First-principles data

At the DD-PBE0 on HSE06 geometries level, a Mn-for-Mg substitution in MgO (magnesia) (charge +1, spin 2, about D4h symmetry, nucleus: Mg with 6 O at 2.07 to 2.12 Å, 2.99 Å from the atom with the most spin, mean of 4 alike) (remark: the isotropic part lacks core polarization) shows an isotropic hyperfine constant a(²⁵Mg) of -0.28 MHz and an axial component b of the ²⁵Mg hyperfine tensor (A∥ = A_iso + 2b) of -0.18 MHz.